Simulation summary

HSE06 on r²SCAN geometries run on amorphous InGaZnO4, In atom (neighbours O at 2.03, 2.13, 2.18 and 2.20 Å; nearest metal Zn at 3.03 Å; 1.82 Å from the defect) with the most spin in its sphere at an O vacancy (charge +1; the missing O was bonded to 2 In, 1 Ga and 1 Zn; nearest metals In at 1.8 Å, In at 2.1 Å, Ga at 2.1 Å, Zn at 2.7 Å and In at 3.1 Å) (remark: not checked against measurements; a learned potential made the glass; this method's Ga and In couplings were 30 to 70% too small in two measured radicals; the isotropic part lacks core polarization) finished: isotropic ¹¹⁵In hyperfine coupling = 2613 MHz, principal ¹¹⁵In hyperfine value (smallest in size) = 2534 MHz, principal ¹¹⁵In hyperfine value (middle in size) = 2540 MHz, principal ¹¹⁵In hyperfine value (largest in size) = 2765 MHz